Calculated properties

Calculations on rhombohedral InGdPo2 (R-3m, no. 166) with r²SCAN+rVV10 shifted to the HSE06 gap yield a long-wavelength limit of the optical refractive index n∞ of 3.62, a high-frequency relative permittivity of 13.1, an optical constant n at 589 nm of 4.64, a zero-frequency electronic birefringence Δn(0) of 0.172, a double refraction for 589 nm light of 0.030 and a lowest photon energy with direct absorption coefficient α_dir ≥ 1 μm⁻¹ of 1.00 eV.
Calculations on monoclinic WK2Br4Cl2 (C2/m, no. 12) with r²SCAN+U+rVV10 shifted to the HSE06 gap yield a long-wavelength limit of the optical refractive index n∞ of 2.01, a high-frequency relative permittivity of 4.03, an optical constant n at 589 nm of 2.19, a zero-frequency electronic birefringence Δn(0) of 0.035, a double refraction for 589 nm light of 0.110 and a lowest photon energy with direct absorption coefficient α_dir ≥ 1 μm⁻¹ of 1.50 eV.
With r²SCAN shifted to the HSE06 gap, we obtain for orthorhombic lithium orthovanadate (Pmn2_1, no. 31) a long-wavelength limit of the optical refractive index n∞ of 1.85, a high-frequency relative permittivity of 3.42, an optical constant n at 589 nm of 1.89, a zero-frequency electronic birefringence Δn(0) of 0.004, a double refraction for 589 nm light of 0.004 and an Abbe no. of 31.
With r²SCAN shifted to the HSE06 gap, we obtain for Tb2CuGe4O12 (P-1) a long-wavelength limit of the optical refractive index n∞ of 1.74, a high-frequency relative permittivity of 3.03, an optical constant n at 589 nm of 1.76, a zero-frequency electronic birefringence Δn(0) of 0.066, a double refraction for 589 nm light of 0.071 and an Abbe no. of 56.
With r²SCAN+rVV10 shifted to the HSE06 gap, we obtain for triclinic BaCl4 (P-1, no. 2) a long-wavelength limit of the optical refractive index n∞ of 1.94, a high-frequency relative permittivity of 3.75, an optical constant n at 589 nm of 2.01, a zero-frequency electronic birefringence Δn(0) of 0.672, a double refraction for 589 nm light of 0.813 and a lowest photon energy with direct absorption coefficient α_dir ≥ 1 μm⁻¹ of 4.08 eV.
With r²SCAN+rVV10 shifted to the HSE06 gap, we obtain for orthorhombic BiMgCa2Sb (Cmc2_1, no. 36) a long-wavelength limit of the optical refractive index n∞ of 3.21, a high-frequency relative permittivity of 10.3, an optical constant n at 589 nm of 4.10, a zero-frequency electronic birefringence Δn(0) of 0.090, a double refraction for 589 nm light of 0.327 and a lowest photon energy with direct absorption coefficient α_dir ≥ 1 μm⁻¹ of 1.54 eV.
Calculations on cubic PuNaFr2Cl6 (Fm-3m, no. 225) with r²SCAN+rVV10 shifted to the HSE06 gap yield a long-wavelength limit of the optical refractive index n∞ of 1.65, a high-frequency relative permittivity of 2.71, an optical constant n at 589 nm of 1.66, an Abbe no. of 57, a lowest photon energy with direct absorption coefficient α_dir ≥ 1 μm⁻¹ of 4.03 eV and a calculated absorption threshold measured from the band-gap energy of 0.27 eV.
With r²SCAN+rVV10 shifted to the HSE06 gap, we obtain for C2H6N8O3 (P-1) a long-wavelength limit of the optical refractive index n∞ of 1.78, a high-frequency relative permittivity of 3.16, an optical constant n at 589 nm of 1.86, a zero-frequency electronic birefringence Δn(0) of 0.530, a double refraction for 589 nm light of 0.655 and an Abbe no. of 9.9.
Calculations on trigonal cadmium pertechnetate (P-3m1, no. 164) with r²SCAN+rVV10 shifted to the HSE06 gap yield a long-wavelength limit of the optical refractive index n∞ of 2.10, a high-frequency relative permittivity of 4.42, an optical constant n at 589 nm of 2.18, a zero-frequency electronic birefringence Δn(0) of 0.014, a double refraction for 589 nm light of 0.014 and an Abbe no. of 21.
Calculations on orthorhombic PbSrBa2S4 (Imma, no. 74) with r²SCAN shifted to the HSE06 gap+SOC yield a long-wavelength limit of the optical refractive index n∞ of 2.39, a high-frequency relative permittivity of 5.69, an optical constant n at 589 nm of 2.57, a zero-frequency electronic birefringence Δn(0) of 0.028, a double refraction for 589 nm light of 0.045 and an Abbe no. of 8.9.
Calculations on RbAgTiBr6 (P312) with r²SCAN+rVV10 shifted to the HSE06 gap yield a long-wavelength limit of the optical refractive index n∞ of 2.04, a high-frequency relative permittivity of 4.15, an optical constant n at 589 nm of 2.71, a zero-frequency electronic birefringence Δn(0) of 0.121, a double refraction for 589 nm light of 0.762 and a lowest photon energy with direct absorption coefficient α_dir ≥ 1 μm⁻¹ of 2.08 eV.
With r²SCAN+U+rVV10 shifted to the HSE06 gap, we obtain for monoclinic GaMnBrCl4 (C2/m, no. 12) a long-wavelength limit of the optical refractive index n∞ of 1.75, a high-frequency relative permittivity of 3.07, an optical constant n at 589 nm of 1.78, a zero-frequency electronic birefringence Δn(0) of 0.086, a double refraction for 589 nm light of 0.098 and an Abbe no. of 33.
Calculations on trigonal ErTbGeBr2 (P3m1, no. 156) with r²SCAN+rVV10 shifted to the HSE06 gap yield a long-wavelength limit of the optical refractive index n∞ of 3.41, a high-frequency relative permittivity of 11.6, an optical constant n at 589 nm of 2.52, a zero-frequency electronic birefringence Δn(0) of 1.047, a double refraction for 589 nm light of 0.708 and a lowest photon energy with direct absorption coefficient α_dir ≥ 1 μm⁻¹ of 0.89 eV.
With r²SCAN+U shifted to the HSE06 gap, we obtain for Ti8O13 (R-3) a long-wavelength limit of the optical refractive index n∞ of 2.35, a high-frequency relative permittivity of 5.53, an optical constant n at 589 nm of 2.87, a zero-frequency electronic birefringence Δn(0) of 0.046, a double refraction for 589 nm light of 0.211 and a lowest photon energy with direct absorption coefficient α_dir ≥ 1 μm⁻¹ of 1.84 eV.
With r²SCAN+rVV10 shifted to the HSE06 gap, we obtain for CsBaSb (P4/nmm) a long-wavelength limit of the optical refractive index n∞ of 2.53, a high-frequency relative permittivity of 6.41, an optical constant n at 589 nm of 3.25, a zero-frequency electronic birefringence Δn(0) of 0.026, a double refraction for 589 nm light of 0.093 and a lowest photon energy with direct absorption coefficient α_dir ≥ 1 μm⁻¹ of 1.93 eV.
With r²SCAN+U shifted to the HSE06 gap, we obtain for triclinic CoP3O9 (P-1, no. 2) a long-wavelength limit of the optical refractive index n∞ of 1.76, a high-frequency relative permittivity of 3.11, an optical constant n at 589 nm of 1.86, a zero-frequency electronic birefringence Δn(0) of 0.250, a double refraction for 589 nm light of 0.415 and a lowest photon energy with direct absorption coefficient α_dir ≥ 1 μm⁻¹ of 2.73 eV.
With r²SCAN+rVV10 shifted to the HSE06 gap, we obtain for monoclinic UIBr6 (C2/m, no. 12) a long-wavelength limit of the optical refractive index n∞ of 2.07, a high-frequency relative permittivity of 4.29, an optical constant n at 589 nm of 2.25, a zero-frequency electronic birefringence Δn(0) of 0.532, a double refraction for 589 nm light of 0.679 and a lowest photon energy with direct absorption coefficient α_dir ≥ 1 μm⁻¹ of 2.54 eV.
With r²SCAN shifted to the HSE06 gap, we obtain for triclinic Nb4Li3O12 (P1, no. 1) a long-wavelength limit of the optical refractive index n∞ of 2.22, a high-frequency relative permittivity of 4.92, an optical constant n at 589 nm of 2.43, a zero-frequency electronic birefringence Δn(0) of 0.120, a double refraction for 589 nm light of 0.227 and a lowest photon energy with direct absorption coefficient α_dir ≥ 1 μm⁻¹ of 2.15 eV.
Calculations on C3BiH9 (P-1) with r²SCAN+rVV10 shifted to the HSE06 gap yield a long-wavelength limit of the optical refractive index n∞ of 1.83, a high-frequency relative permittivity of 3.37, an optical constant n at 589 nm of 1.89, a zero-frequency electronic birefringence Δn(0) of 0.056, a double refraction for 589 nm light of 0.070 and an Abbe no. of 21.
With r²SCAN+U shifted to the HSE06 gap, we obtain for rhombohedral SnHfMn2O6 (R3, no. 146) a long-wavelength limit of the optical refractive index n∞ of 1.99, a high-frequency relative permittivity of 3.98, an optical constant n at 589 nm of 2.03, a zero-frequency electronic birefringence Δn(0) of 0.037, a double refraction for 589 nm light of 0.041 and an Abbe no. of 35.
With r²SCAN+rVV10 shifted to the HSE06 gap, we obtain for triclinic C15H10ClNO2 (P-1, no. 2) a long-wavelength limit of the optical refractive index n∞ of 1.85, a high-frequency relative permittivity of 3.42, an optical constant n at 589 nm of 1.94, a zero-frequency electronic birefringence Δn(0) of 0.395, a double refraction for 589 nm light of 0.484 and a lowest photon energy with direct absorption coefficient α_dir ≥ 1 μm⁻¹ of 2.57 eV.
With r²SCAN shifted to the HSE06 gap, we obtain for BaSrBiSbO6 (F-43m) a long-wavelength limit of the optical refractive index n∞ of 2.11, a high-frequency relative permittivity of 4.47, an optical constant n at 589 nm of 2.19, an Abbe no. of 19, a lowest photon energy with direct absorption coefficient α_dir ≥ 1 μm⁻¹ of 4.07 eV and a calculated absorption threshold measured from the band-gap energy of 1.33 eV.
With r²SCAN shifted to the HSE06 gap, we obtain for monoclinic Ti2MgCaO6 (C2/c, no. 15) a long-wavelength limit of the optical refractive index n∞ of 1.87, a high-frequency relative permittivity of 3.48, an optical constant n at 589 nm of 1.90, a zero-frequency electronic birefringence Δn(0) of 0.044, a double refraction for 589 nm light of 0.046 and an Abbe no. of 33.
With r²SCAN+rVV10 shifted to the HSE06 gap, we obtain for monoclinic SiAsH (Pm, no. 6) a long-wavelength limit of the optical refractive index n∞ of 2.71, a high-frequency relative permittivity of 7.37, an optical constant n at 589 nm of 2.92, a zero-frequency electronic birefringence Δn(0) of 0.372, a double refraction for 589 nm light of 0.446 and a lowest photon energy with direct absorption coefficient α_dir ≥ 1 μm⁻¹ of 2.86 eV.